| compound | functional | valence band lineup (Sr$_{2}$Ta$_{2}$O$_{7}$ measured from Ge) [eV] | conduction band lineup (Sr$_{2}$Ta$_{2}$O$_{7}$ measured from Ge) [eV] |
|---|---|---|---|
| strontium pyrotantalate (010) [Cmcm] on top of germanium(110) [Fd$\bar{3}$m] | r2SCAN+rVV10 with HSE06 band edges | -4.23 | -0.55 |